rev-vdW-DF2 run on TaHCp2(NH) adsorbed on N-terminated ε-TaN(10-11) finished: Ta-H bond length of the adsorbed species = 2.09 Å